Ga2AlBP4 (Cm, no. 8) / r2SCAN / atomic volume 18.0 Å^3/atom
Cd2AgIn (F-43m, no. 216) / PET-OMat-S (machine-learned potential) (remark: doubtful: the cell is unstable against strain in DFT) / elastic stiffness coefficient c11 21.15 GPa / elastic stiffness coefficient c12 43.94 GPa / elastic stiffness coefficient c44 2.41 GPa
GaAlN2 (Cm) / PBE / theoretical lowest direct band-gap energy E_dir 2.757 eV
Ga3PSb2 (P3m1), +2% uniaxial strain along [11-20] / PBEsol / cell parameter a 4.169 Å / c 10.19 Å / mass per unit volume 5.168 g/cm^3 / mean nearest-neighbor separation 2.498 Å / minimum distance from Sb to its nearest neighbors 2.594 Å / maximum first-shell bond length around antimony 2.651 Å
InGa2Al2As5 (R3m) / PBEsol / mass per unit volume 4.752 g/cm^3 / mean nearest-neighbor separation 2.469 Å / cell parameter a 4.068 Å / c 49.94 Å / As-site bond length averaged over the 4 nearest neighbours 2.494 Å
InAl3Sb4 (R3m) / LDA / theoretical lowest direct band-gap energy E_dir 0.839 eV
hcp magnesium metal (P6_3/mmc, no. 194), +1.5% biaxial strain parallel to (10-10) / r2SCAN (remark: without LO-TO splitting) / maximum zone-center phonon frequency (no LO-TO splitting) 257 cm^-1; vs expt.: unstrained Mg (hcp, P63/mmc): highest zone-centre phonon 7.23 THz (290 K, Γ3+ mode, from force-constant fit to measured phonon data)
Ti3Co2Ni2Si5 (Pmm2, no. 25), +1% biaxial strain parallel to (001) / PBE / cell parameter a 3.870 Å / length of lattice vector b 3.937 Å / c 11.27 Å / mass per unit volume 5.019 g/cm^3 / mean nearest-neighbor separation 2.378 Å / minimum distance from Ti to its nearest neighbors 2.365 Å